Computed values

crystal; symmetry; functional; result
Cs₂TlVOF₅; No. 107; r2SCAN+U; "electron mass (in the ab plane) 11 m_e; electron mass (along c) 40 m_e"
Sr₂ZnTeO₆; No. 12; DFT (r2SCAN); "electron mass (along b) 0.34 m_e; electron mass (at 20° from the normal to the bc plane) 0.38 m_e; electron mass (at 20° from c) 0.39 m_e"
C₁₆H₁₀AgF₆N₄O₂Sb; No. 2; r2SCAN+rVV10; "electron mass (at 2° from b) 2.0 m_e; electron mass (at 2° from the normal to the bc plane) 20 m_e; electron mass (at 7° from c) 37 m_e"
CdIn₂I₂Br₂; No. 12; r2SCAN+rVV10; "electron mass (along b) 0.41 m_e; electron mass (at 14° from a) 0.57 m_e; electron mass (at 14° from the normal to the ab plane) 1.0 m_e"